DFT results

- Ti$_5$Rh$_4$Ga [P4/mmm, tetragonal]: r²SCAN magnetic moment 0.12 μB/atom
- LaZr$_4$Zn$_5$ [P4/mmm, tetragonal]: r²SCAN magnetic moment 0.02 μB/atom